First-principles data

compound	case	theory	remark	result
silanol-terminated SiO2 (α-cristobalite, (101) face) with 4.9 single ≡Si–OH sites per nm²	surface O atom (bonded to Si, and to W of the adsorbate; 0.4 Å below the adsorbate-free surface's top heavy atom) beside the adsorbed product of the step O-W(NtBu)2(NMe2)* + O3 → O-W(NtBu)2(NMeCH2-OOOH)* (earlier: W(NtBu)2(NMe2)2 binds at O-H and loses NMe2 as HNMe2), adsorbed at a surface density of 0.61 × 10¹⁴ per cm²	PBEsol ΔSCF on r2SCAN+rVV10 geometries	its lab check passed, but had no case like this; the product may have lower forms	O 1s BE (vs. E_vac of the adsorbate-free surface, one-point calibration to experiment) 537.14 eV; O 1s core-level shift with respect to the substrate line -0.80 eV
amorphous HfO2 with 6.7 F per nm²	O atom (bonded to C, and to Hf of the surface) of intact adsorbed Mo(CO)6, coverage 0.84 per nm²	PBEsol ΔSCF on r2SCAN+rVV10 geometries	its lab check passed, but had no case like this; one small patch, and a learned potential made the glass; the surface is metastable, as it has a lower form	O 1s BE (vs. E_vac of the adsorbate-free surface, one-point calibration to experiment) 539.74 eV; O 1s core-level shift with respect to the substrate line 3.96 eV
hydroxylated α-Al2O3(0001) (15.3 bridging OH/nm²)	surface O atom (bonded to H and 2 Al, and to Zr of the adsorbate; donating 2 H bonds to O; level with the adsorbate-free surface's top heavy atom) beside the adsorbed product of the step O-H* + Zr(NEtMe)4 → O-Zr(NEtMe)3* + HNEtMe, adsorbed at a surface density of 0.73 × 10¹⁴ per cm²	r2SCAN ΔSCF on r2SCAN+rVV10 geometries	its lab check passed, but had no case like this; the product may have lower forms	O 1s BE (vs. E_vac of the adsorbate-free surface, one-point calibration to experiment) 535.58 eV; O 1s core-level shift with respect to the substrate line 1.34 eV; O 1s CLS in the initial-state approximation, relative to the substrate peak 0.93 eV; O 1s final-state shift vs. the substrate line 0.41 eV